Compound; System; Functional; Remark; Result
Ir(100) surface carrying 13.6 adsorbed chlorine atoms per nm², with no termination before adsorption; reaction 1/2 Cl2(g) → Cl(surface), 1.18 nm² surface cell; RPBE//r2SCAN+rVV10; "r2SCAN+rVV10 missed its lab check; a rebuilt layer, which a real surface needn't reach"; "mean differential reaction energy over the range from zero to this coverage -0.92 eV; mean differential reaction energy over the coverage step from 10.2 per nm² to this coverage -0.27 eV"
initially bare rutile TiO2(110), after replacing 3.5 O per nm² by S; reaction O(surface) + 1/2 S2(g) → S(surface) + 1/2 O2(g), 1.15 nm² cell; r2SCAN+rVV10; "not checked against measurements; sensitive to the slab's thickness"; mean differential reaction energy over the range from zero to this coverage 2.27 eV